Computed values

According to r²SCAN, monoclinic Nb-Ag-Au compound Nb₁₀AgAu [C2/m, No. 12] (remark: without LO-TO splitting) has a maximum zone-center phonon frequency (no LO-TO splitting) of 223 1/cm. At the PBEsol level, rhombohedral Sr-Ni-Cu-Zn compound SrNiCuZn [R3m, No. 160] shows an E_form of -0.15 eV/atom. According to r2SCAN+rVV10, monoclinic ordered K₀.₅Na₀.₅MgGe₂O₅F [C2/m, No. 12] (remark: doubtful) has a direction-averaged hole mass mh (harmonic mean) of 3.164 m_0. At the HSE06 level, monoclinic mercury molybdenum oxide (HgMoO₄) [C2/c, No. 15] (+2.4% uniaxial deformation along [100]) shows a computed minimum direct energy gap of 3.638 eV. According to PBEsol, tetragonal NaZnAsO₄ [I-4, No. 82] (+2% uniaxial deformation along [100]) has a lowest zone-centre optic mode frequency (negative when imaginary) of 104.1 1/cm, an average electronic part of the relative permittivity of 2.968 and an orientationally averaged refractive index in the long-wavelength limit of 1.723. According to HSE06, tetragonal Ba₃SiSe₅ [I4/mcm, No. 140] has a me* of 0.49 m_0. At the r2SCAN+D3(BJ) level, orthorhombic AgNCO [Cmcm, No. 63] shows a cell volume per atom of 14.5 A^3/atom. At the PBEsol+D3(BJ) level, monoclinic KNa₃SiCN₄ [Cm, No. 8] (remark: doubtful: it includes the strain energy of another functional's geometry) shows an enthalpy of mixing ΔH_mix from the C2/m end members K₄SiCN₄ and Na₄SiCN₄ of 21.83 meV atom⁻¹. According to r²SCAN, tetragonal Rh-Ni-Cu compound RhNiCu₆ [P4/mmm, No. 123] has a cell volume per atom of 11.6 A^3/atom. At the r²SCAN level, trigonal sodium indium sulfide (NaInS₂) [P3m1, No. 156] shows an E_form of -1.03 eV/atom. According to r²SCAN, monoclinic ordered Si₁.₅Ge₀.₅C₃ [Cm, No. 8] (under biaxial strain of -1.5% in the (100) plane) has an E_strained − E_unstrained of 7.300 meV atom⁻¹ and a mean in-plane normal stress in the tension-positive convention of -7.854 GPa. According to mBEEF, tetragonal Ti-Ir-Pt compound Ti₃Ir₂Pt [P4/mmm, No. 123] (+2.4% biaxial strain in (001), no Poisson relaxation) has a near-Fermi-level density of states (DOS, window half-width ≈ 0.2 eV) of 0.983 states/eV per atom, an E_strained − E_unstrained of 25.32 meV atom⁻¹ and a mean in-plane normal stress in the tension-positive convention of 11.60 GPa. According to PET-OMAD-S (machine-learned potential), monoclinic bismuth aluminum telluride (BiAlTe₃) [P2₁/m, No. 11] has a bulk elastic modulus of 32 GPa. At the PBEsol level, tetragonal Al₂SiS [I-42d, No. 122] shows a computed band gap of 1.02 eV. According to optPBE-vdW, hexagonal yttrium silver phosphide (YAgP) [P-6m2, No. 187] has a computed band gap of 0.00 eV. At the evGW@r2SCAN level, tetragonal SiC [P4₂/mnm, No. 136] shows a computed minimum direct energy gap of 4.161 eV. As measured, SiC (3C, F-43m) has a smallest direct gap of 6.0 eV (298 K). At the LDA level, rhombohedral barium nickel bromide (BaNiBr₆) [R-3m, No. 166] shows a near-Fermi-level density of states (DOS, window half-width ≈ 0.2 eV) of 0.382 states/eV per atom. According to vdW-DF, SrAuSi3 [Fmm2] has a near-Fermi-level density of states (DOS, window half-width ≈ 0.4 eV) of 0.289 states/eV per atom. According to r2SCAN+SOC, monoclinic niobium tungsten titanium carbide (NbWTiC₃) [Cm, No. 8] has a near-Fermi-level density of states (DOS, window half-width ≈ 0.2 eV) of 0.586 states/eV per atom. At the r2SCAN+D4 level, monoclinic indium gallium aluminum antimonide (InGaAlSb₃) [Cc, No. 9] shows a cell volume per atom of 30.7 A^3/atom. At the PBEsol level, Mg4Au2In [R-3m] shows a cell volume per atom of 20.0 A^3/atom. According to rev-vdW-DF2, rocksalt CdO (under biaxial strain of -0.75% in the (110) plane) has a lowest zone-centre optic mode frequency (negative when imaginary) of 254.4 1/cm. According to r2SCAN+D3(BJ), hexagonal lithium tantalum oxide (LiTaO₂) [P6₃/mmc, No. 194] (remark: without LO-TO splitting) has a maximum zone-center phonon frequency (no LO-TO splitting) of 705 1/cm. According to HSE06, triclinic beryllium cadmium mercury telluride (BeCd₂Hg₂Te₅) [P1, No. 1] has a me* of 0.09 m_0.